CuMn3O2F6 [P2_1/c, no. 14] by PBE+U => ΔH_f -2.35 eV atom⁻¹